Simulation summary

near-interface O vacancy with 2 N substituting for 2 adjacent O in model 2 of a-SiO2 on a-InGaZnO4, within non-crystalline InGaZnO4, 3.2 Å from interface no. 1 by r2SCAN (remark: one site in one model; one charge is only metastable; the glass itself may hold the carrier; involves a charge at which two N have bonded as N2 or its anion; the defect moves or rebonds away from this site; a nearby site is lower; a lower state of another sort isn't counted; includes a wider rearrangement of the stack; an unsure charge correction; the same calculation in HSE06 missed its lab check) => Fermi level above the amorphous InGaZnO4 VBM at which charge states +6 and 0 have equal formation energy 1.68 eV
single oxygen vacancy flanked by 2 N that substitute for 2 O, near the interface of amorphous Al2O3 on amorphous InGaZnO4, within non-crystalline Al2O3, 5.1 Å from interface no. 1 by HSE06 (remark: one site in one model; the defect moves or rebonds away from this site; includes a wider rearrangement of the stack; an unsure charge correction; this method missed its lab check) => Fermi level above the amorphous InGaZnO4 VBM at which charge states +5 and +3 have equal formation energy 1.54 eV
an O vacancy with 2 La in place of 2 Hf beside it near the interface of amorphous HfO2 on amorphous InGaZnO4, 5.7 Å into the amorphous HfO2 from interface 1 by r2SCAN (remark: one site in one model; a metastable level in HSE06; involves a charge at which the stack's own anions bond to each other; the same calculation in HSE06 missed its lab check) => Fermi level above the amorphous InGaZnO4 VBM at which charge states +2 and +1 have equal formation energy 1.28 eV